{"compound": "Si5O(PO4)6", "space_group": "R-3", "method": "r2SCAN+rVV10", "ΔHf [eV per atom]": -2.64}
{"compound": "AgHg2AlS4", "space_group": "I-42m", "method": "r²SCAN", "ΔHf [eV per atom]": -0.55}
{"compound": "Zr3Cu4Si4", "space_group": "Immm", "method": "r²SCAN", "ΔHf [eV per atom]": -0.62}
{"compound": "Rh3Te2", "space_group": "Cmcm", "method": "r²SCAN", "ΔHf [eV per atom]": -0.28}